According to hybrid DFT (HSE06), a F–Ge defect pair (F_i–Ge_Zr) in monoclinic zirconia (#14) (charge 0, spin 1/2, about C1 symmetry, nucleus: Zr with 7 O at 2.08 to 2.36 Å and 1 F at 2.15 Å, 2.21 Å from the atom with the most spin) (remark: a lower, rearranged state exists; the sign means little, as η is near 1) has a ⁹¹Zr quadrupole coupling constant CQ of -27.7 MHz and a quadrupolar asymmetry parameter ηQ of 0.94.